Calculated properties

Pt4CuSn [No. 12] by BEEF-vdW (remark: doubtful: it includes the strain energy of another functional's geometry) -> E_f -0.20 eV atom⁻¹
CaCoSi [P4/nmm] by hybrid DFT (HSE06) (remark: doubtful: it includes the strain energy of another functional's geometry) -> E_f -0.35 eV atom⁻¹
Rh2Ag2Cu10TaAl [No. 42] by optB88-vdW (remark: doubtful: it includes the strain energy of another functional's geometry) -> E_f 0.09 eV atom⁻¹
AgInP2Se6 [No. 163], atomically thin sheet, number of layers: 1 by mBEEF (remark: doubtful: it includes the strain energy of another functional's geometry) -> E_f -0.24 eV atom⁻¹
V3C [No. 62] by hybrid DFT (HSE06) -> E_f -0.45 eV atom⁻¹
Hf3Ti2In3 [P63/mcm] by r2SCAN+SOC (remark: doubtful: it includes the strain energy of another functional's geometry) -> E_f -0.23 eV atom⁻¹
Ni6Au2SnPb11 [Pm] by PET-OMat-S (machine-learned potential) -> E_f 0.04 eV atom⁻¹
Rh5Ni4 [I4/mmm] by DFT (PBEsol) -> E_f 0.06 eV atom⁻¹
InBi2Te4 [No. 166] by r2SCAN+D3(BJ) -> E_f -0.28 eV atom⁻¹
Ag4Zn2SnSiO8 [P1] by DFT (PBEsol) -> E_f -1.17 eV atom⁻¹
VRh2Ga [No. 139] by r2SCAN+D3(BJ)-ATM -> E_f -0.62 eV atom⁻¹
Mg5PdAg4 [P4/mmm] by OFR2 (remark: doubtful: it includes the strain energy of another functional's geometry) -> E_f -0.30 eV atom⁻¹